Task: estimate the optB88-vdW//rev-vdW-DF2 result for surface-bound CH3 on the (321) facet of molybdenum (1.11 nm² cell) (remark: the surface itself rearranges).
Answer: mean adsorption energy per adsorbate (negative if bound) (12.6 per nm²) -1.80 eV and mean adsorption energy per adsorbate (negative if bound) (13.5 per nm²) -1.68 eV

Task: estimate the RPBE//rev-vdW-DF2 result for surface-bound CH2CHCHCH2 on the (0001) facet of ruthenium (1.02 nm² cell) (remark: a forced packing, past saturation).
Answer: mean adsorption energy per adsorbate (negative if bound) (4.9 per nm²) 0.37 eV